First-principles data

At the a mean-field microkinetic model on r2SCAN+rVV10//rev-vdW-DF2 (worse than guessing on published processes) level, thermal atomic layer deposition of Mo on Mo(110) from MoO₂Cl₂ and Zn(C₂H₅)₂, with MoO₂Cl₂ dosed first (doses: 10 Pa for 2 s then 100 Pa for 10 s, with 5 s purges) (remark: this model missed its lab check; saturation is unsure, as dense layers rebuild the surface; no growth of Mo, with solid C favoured; that may be false, as this functional puts deposition too far uphill) shows a net Mo growth per cycle (100 °C) of 0.00 atoms/nm².